DFT results

Cu3CrF8 (copper chromium fluoride) (C2, No. 5) by r2SCAN+U (remark: has imaginary modes; without LO-TO splitting) → maximum zone-center phonon frequency (no LO-TO splitting) 562 cm^-1
La2MoO5 (lanthanum molybdenum oxide) (I4/m, No. 87) by r2SCAN+U (remark: has imaginary modes; without LO-TO splitting) → maximum zone-center phonon frequency (no LO-TO splitting) 759 cm^-1
MnFeB2 (manganese iron boride) (Amm2, No. 38) by r²SCAN (remark: without LO-TO splitting) → maximum zone-center phonon frequency (no LO-TO splitting) 792 cm^-1
Fe2AsP3 (Pm, No. 6) by r²SCAN (remark: without LO-TO splitting) → maximum zone-center phonon frequency (no LO-TO splitting) 472 cm^-1
antiperovskite Sr3SbN by r2SCAN+rVV10 (remark: without LO-TO splitting) → maximum zone-center phonon frequency (no LO-TO splitting) 253 cm^-1
BaPtTeO6 (P312, No. 149) by r²SCAN (remark: without LO-TO splitting) → maximum zone-center phonon frequency (no LO-TO splitting) 668 cm^-1
NbVO4 (niobium vanadium oxide) (P21/c, No. 14) by r2SCAN+U (remark: without LO-TO splitting) → maximum zone-center phonon frequency (no LO-TO splitting) 811 cm^-1
SnGe3Se4 (Pm, No. 6) by r2SCAN+rVV10 (remark: without LO-TO splitting) → maximum zone-center phonon frequency (no LO-TO splitting) 228 cm^-1
NH4La(SO4)2 (P21/m, No. 11) by r²SCAN (remark: has imaginary modes; without LO-TO splitting) → maximum zone-center phonon frequency (no LO-TO splitting) 3467 cm^-1
HoAgSe2 (holmium silver selenide) (P212121, No. 19) by r²SCAN (remark: without LO-TO splitting) → maximum zone-center phonon frequency (no LO-TO splitting) 207 cm^-1
LiHo3Ge2O8F2 (C2/c, No. 15) by r²SCAN (remark: without LO-TO splitting) → maximum zone-center phonon frequency (no LO-TO splitting) 796 cm^-1
SrYCuS3 (strontium yttrium copper sulfide) (Pnma, No. 62) by r²SCAN (remark: without LO-TO splitting) → maximum zone-center phonon frequency (no LO-TO splitting) 309 cm^-1